We ran HSE06 on C on Ga's site with added H near the interface of Al2O3 on GaN(0001) (5.9 Å into the GaN from interface 1, the Ga face, (0001), of GaN against Al2O3) (remark: one site in one model; not checked against measurements) and found that its binding energy of H (positive for bound) referenced to the H interstitial 5.1 Å deep in GaN, EF at the conduction-band minimum of GaN is 2.93 eV.